DFT results

Q: What does r²SCAN give for trigonal MgZn3O4 (space group P3m1) (+0.75% uniaxial strain along [0001])?
A: The average lateral strain is -0.286 %.